Computed values

Calculations on Al2Cu (I4/mcm, no. 140) (0.2 at.% excess Al) with PBEsol + dilute-defect thermodynamics (remark: the same calculation in r2SCAN missed its lab check on diffusion in compounds; a lower path may exist) yield an apparent c-axis diffusion activation energy at 300 °C, Cu antisite–vacancy complex mechanism, formation plus migration of 3.48 eV.